barium monoferrite (BaFe2S4), neutral native Fe interstitial, periodic cell with 28 atoms by GGA-PBE → net spin moment of the cell 2 μB, largest spin moment on one atom 2.622 μB
intermetallic LaNiZn(10-10) surface (P-62m, no. 189), slab thickness = 18.5 Å by GGA-PBEsol → density of states within about 0.2 eV of the Fermi level 0.747 states/eV per atom